RPBE on r2SCAN geometries gives the recoil ejection of O from the surface of HfO2(-111) (monoclinic, clean surface) (recoil of the topmost O atom (2 O-Hf bonds to the surface) at 50° to the outward normal, random open azimuth, 1.31 nm² supercell at 0 K) (remark: not checked against measurements) an energy to remove a neutral O atom to infinity without relaxation of 9.26 eV.